Calculations on RbNa2SbSeS3 in #8 with PET-OMAD-S+D3(BJ) (machine-learned potential) (remark: without LO-TO splitting) yield a highest optical phonon frequency at Γ of 375 cm⁻¹. Calculations on ZrTiV4Mo6 in #12 with PET-OMat-S (machine-learned potential) (remark: without LO-TO splitting) yield a highest optical phonon frequency at Γ of 274 cm⁻¹. Calculations on magnesium telluride in #166 with HSE06+D3(BJ) (remark: without LO-TO splitting) yield a highest optical phonon frequency at Γ of 273 cm⁻¹. Calculations on SnGePb4 in #156 with PBEsol (remark: without LO-TO splitting) yield a highest optical phonon frequency at Γ of 220 cm⁻¹. With HSE06, we obtain for CrFe4Pt in #216 (remark: without LO-TO splitting) a highest optical phonon frequency at Γ of 409 cm⁻¹. Calculations on K2NaIrH6 in #225 (+1.6% biaxial strain in the (110) plane, other dimensions held) with r²SCAN (remark: without LO-TO splitting) yield a highest optical phonon frequency at Γ of 2015 cm⁻¹. With PBEsol, we obtain for Nb2V3Fe in #166 (+3% biaxial strain in the (0001) plane, other dimensions held) (remark: without LO-TO splitting) a highest optical phonon frequency at Γ of 371 cm⁻¹. With HSE06, we obtain for Cd3HgTe4 in Pmm2 (remark: without LO-TO splitting) a highest optical phonon frequency at Γ of 150 cm⁻¹. With PET-OMat-S (machine-learned potential), we obtain for Li2Be2PBi in #99 (remark: without LO-TO splitting) a highest optical phonon frequency at Γ of 485 cm⁻¹. With PBEsol, we obtain for ZrTiCu in #74 (remark: without LO-TO splitting) a highest optical phonon frequency at Γ of 275 cm⁻¹. Calculations on Mg2ZnCdTi2O8 in #44 with PBEsol (remark: without LO-TO splitting) yield a highest optical phonon frequency at Γ of 715 cm⁻¹. With PET-OMAD-S (machine-learned potential), we obtain for Nb4Mo in #87 (remark: without LO-TO splitting) a highest optical phonon frequency at Γ of 212 cm⁻¹. Calculations on Na2CuAsS4 in #121 (on the lattice of Na2CuSbS4) with PET-OMat-S (machine-learned potential) (remark: without LO-TO splitting) yield a highest optical phonon frequency at Γ of 345 cm⁻¹. With PET-OMat-S (machine-learned potential), we obtain for Y2IrCuC in #123 (remark: without LO-TO splitting) a highest optical phonon frequency at Γ of 878 cm⁻¹. Calculations on LuInSe2 in #160 (-0.5% biaxial strain in the (0001) plane) with PET-MAD-S 1.6 (machine-learned potential) (remark: without LO-TO splitting) yield a highest optical phonon frequency at Γ of 166 cm⁻¹. With PBEsol, we obtain for L12 MnPt3 in Pm-3m (+2% biaxial strain in the (111) plane, other dimensions held) (remark: without LO-TO splitting) a highest optical phonon frequency at Γ of 195 cm⁻¹.